DFT results

ωB97X-D3(BJ) run on gaseous FeS2, name: iron disulfide (remark: a ground state's spin is unsure) finished: Fe-S distance (center to ligand) = 2.163 Å, S-Fe-S angle = 180 degrees